Computed values

3C-silicon carbide in F-43m, cubic, Sb dopant on a C site, charge state +1, free-carrier scattering neglected, defect concentration 1 × 10²⁰ cm⁻³
functional: HSE06 (partly with r²SCAN force constants) + T-matrix and Boltzmann transport
remark: the same calculation in r2SCAN missed its lab check on dopants that give free carriers; the defect's scattering is probably a little low; may not be converged in the phonon mesh
phonon thermal conductivity at 300 K with defect-induced force-constant changes but no mass difference: 327 W/mK

wurtzite aluminum nitride, As dopant on an Al site, off-centre As configuration, q = -2, n_def = 1 × 10^20 cm^-3, phonon–electron scattering omitted, directional avg.
functional: HSE06 (partly with r²SCAN force constants) + T-matrix and Boltzmann transport
remark: the same calculation in r2SCAN missed its lab check on dopants that give free carriers; the defect's scattering is probably a little low; from a small supercell, whose images affect the defect strongly
lattice thermal conductivity κL at 300 K for a boundary mean free path of 20 nm: 23.9 W/mK
lattice thermal conductivity κL at 300 K for a boundary mean free path of 100 nm: 41.7 W/mK
lattice thermal conductivity κL at 300 K for a boundary mean free path of 1000 nm: 57.9 W/mK

sapphire (aluminum oxide), Sr dopant on an Al site, charge state -1, off-center Sr, phonon-carrier scattering neglected, directionally averaged
functional: PBEsol (partly with r²SCAN force constants) + T-matrix and Boltzmann transport
remark: the same calculation in r2SCAN missed its lab check on dopants that give free carriers; the defect's scattering is probably a little low
300 K lattice thermal conductivity at a defect density of 1E17 cm-3: 36.4 W/mK
lattice thermal conductivity (LTC) with 1 × 10^18 defects/cm^3 at T = 300 K: 36.2 W/mK
lattice thermal conductivity at 300 K for a defect concentration of 1 × 10¹⁹ cm⁻³: 34.4 W/mK
lattice thermal conductivity at 300 K for a defect concentration of 1 × 10²⁰ cm⁻³: 26.0 W/mK
phonon thermal conductivity at 300 K and a defect density of 1 × 10²¹ cm⁻³: 12.7 W/mK

β-Ga2O3 in C2/m, interstitial Cu, charge +1, no free-carrier scattering, 1e20 defects/cm³, averaged over directions
functional: HSE06 (partly with r²SCAN force constants) + T-matrix and Boltzmann transport
remark: the same calculation in r2SCAN missed its lab check on dopants that give free carriers; the defect's scattering is probably a little low
lattice thermal conductivity κL at 300 K for a boundary mean free path of 20 nm: 4.99 W/mK
lattice thermal conductivity κL at 300 K for a boundary mean free path of 100 nm: 7.65 W/mK
lattice thermal conductivity κL at 300 K for a boundary mean free path of 1000 nm: 11.3 W/mK